DFT results

| compound | space group | system | functional | remark | grain-interior phonon thermal conductivity parallel to a at 100 nm grain size [W/m·K] | intragrain lattice thermal conductivity along b for a grain size of 100 nm [W/m·K] | lattice thermal conductivity along the c axis within a single 100 nm grain [W/m·K] |
|---|---|---|---|---|---|---|---|
| CrMoSe2S2 | #187 | at T = 300 K | r²SCAN+rVV10 | - | 28 | 28 | 0.53 |
| Ca2Si9B36C | #8 | at T = 600 K | r²SCAN | metallic, and in good metals electrons carry most of the heat; the lattice part leaves out scattering by electrons, so may be too high | 6.5 | 6.0 | 6.8 |
| Ga5As3Se3 | #25 | at T = 600 K | r²SCAN+rVV10 | - | 4.5 | 1.9 | 2.5 |
| CdBeS2 | #26 | at T = 300 K | r²SCAN | - | 7.7 | 3.3 | 3.3 |
| Mg2Ge2As3P | #5 | at T = 600 K | r²SCAN | - | 3.7 | 3.5 | 3.4 |
| Ba2ZnSe3 | #62 | at T = 300 K | r²SCAN+rVV10 | - | 0.94 | 1.7 | 0.92 |
| CaZn2Sb2 | P-3m1 | at 300 K | r²SCAN+rVV10 | - | 3.0 | 3.0 | 1.2 |
| GaAl2N3 | Cc | at 600 K | r²SCAN | - | 18 | 15 | 20 |
| BaNd2PtO5 | #127 | at T = 300 K | r²SCAN | - | 2.3 | 2.3 | 2.7 |
| λ-NdBO3 | - | at T = 300 K | r²SCAN | - | 2.7 | 3.1 | 3.0 |
| BiMnO3 | Pnma | at 300 K | r²SCAN+U | - | 1.7 | 2.4 | 1.4 |
| Cs2Sn2O3 | #62 | at T = 300 K | r²SCAN+rVV10 | - | 0.30 | 1.6 | 0.78 |